Simulation summary

DFT (PBEsol) predicts that the (010) surface of HfPtSi2 in Pmn21 (17.1 Å film) has a D(E) averaged from about 0.2 eV below to about 0.2 eV above E$_{F}$ of 0.382 states/eV per atom.
PET-OMat-S (machine-learned potential) predicts that the (11-20) facet of PdNiGe in P3m1, No. 156 (8.1 Å thick film) has a specific surface energy of 1.0 J m⁻².
r2SCAN+D3(BJ) gives a two-dimensional (2D) nanosheet of In$_{6}$Se$_{5}$S in Cm, No. 8 (2-layer slab) (remark: doubtful) an EA of 4.5 eV.
r2SCAN meta-GGA gives a La-for-Y substitution (LaY) in AlB2-type yttrium diboride (1 of 8 replaced) a D(E) averaged from about 0.4 eV below to about 0.4 eV above E$_{F}$ of 0.324 states/eV per atom.
rigid-ion Morse (force field) predicts that the (11-20) facet of ordered Sr$_{0.5}$Ca$_{0.5}$O in P-6m2, No. 187 (6.8 Å thick film) has a specific surface energy of 1.1 J m⁻².
DFT (PBEsol) predicts that the (11-20) facet of CoCu in P-6m2, No. 187 (12.3 Å thick film) has a mean NN distance of 2.389 angstrom, a slab thickness between the outermost nuclei of 11.06 angstrom and a minimum nearest-neighbour distance of 2.280 angstrom.
PBEsol+D3 predicts that a neutral Bi interstitial in demicheleite-(Cl) (BiSCl) in Pnma (24-atom cell, from the pure elements) (remark: doubtful: it includes the strain energy of another functional's geometry) has a formation energy E$_{f}$ of 1.8 eV.
DFT (PBE) gives the (11-20) facet of SrMg$_{2}$N$_{2}$ in P-3m1, No. 164 (5.5 Å thick film) an ionisation energy of 3.3 eV.
PET-OMat-S (machine-learned potential) predicts that a Ta-for-Sr substitution (TaSr) in C15 SrPt$_{2}$ (1 of 8 replaced) has a substitution energy of 3.2 eV.
DFT (PBE) predicts that the (100) surface of K2CdSiSe4 in I-4 (7.5 Å film) has an EA of 3.6 eV.
r2SCAN meta-GGA gives MgIn3 in I4/mmm a D(E) averaged from about 0.4 eV below to about 0.4 eV above E$_{F}$ of 0.419 states/eV per atom.
PBEsol+D3 gives the (10-10) facet of 4H-zinc sulfide (6.7 Å thick film) (remark: doubtful: it includes the strain energy of another functional's geometry) a specific surface energy of 0.8 J m⁻².